## CaInBi (Cmcm, No. 63)
r2SCAN+rVV10 results
Ca-site V_zz: 0.72 ×10²¹ V/m²
EFG asymmetry (Ca): 0.38
magnitude of e²qQ/h at the Ca site: 0.712 MHz
max. NQR freq. (Ca): 0.150 MHz
In-site V_zz: 15.5 ×10²¹ V/m²
EFG asymmetry (In): 0.79

## Cs3YTh2Se6 (C2/m, No. 12)
r2SCAN+rVV10 results
D(E_F): 0.51 per eV per atom